A neutral P vacancy (V_P) (site 3 of 4) in Al2 Ga3 In1 P6 [Pmm2, No. 25] (periodic cell with 24 atoms) was studied in PBEsol (remark: doubtful: the moment doesn't fit the electron count, so bands are partly filled on this k-mesh), where its net spin moment of the cell equals 0.570 μB and its largest spin moment on one atom equals 0.063 μB.

A neutral P vacancy (V_P) in Na1 P1 Zn1 [P4/nmm, No. 129] (periodic cell with 24 atoms) was studied in PBE (remark: doubtful), where its net spin moment of the cell equals 0.000 μB and its largest spin moment on one atom equals 0.000 μB.

A Cu-on-Cd substitution (Cu_Cd) in Cd2 O4 Sn1 [Pbam, No. 55] (on 1 of 8 sublattice sites) was studied in r2SCAN, where its net spin moment of the cell equals 1 μB and its largest spin moment on one atom equals 0.651 μB.

An I-on-Se substitution (I_Se) in S4 Se2 Sn3 [P-3m1, No. 164] (x_I = 25%) was studied in LDA (remark: doubtful), where its net spin moment of the cell equals 0.278 μB and its largest spin moment on one atom equals 0.048 μB.